Calculated properties

Within DFT (PBEsol), V3Mn6Zn2Cd [Cmmm] (remark: doubtful) is found to have an energy relative to the composition-weighted average of VMn2Zn and VMn2Cd in their P4/mmm forms of 24.93 meV/atom, a ν_VRH of 0.274, an isotropic aggregate VP of 5.789 km/s, a transverse elastic wave velocity in the polycrystal of 3.231 km/s and a ΘD (elastic) of 460.4 K.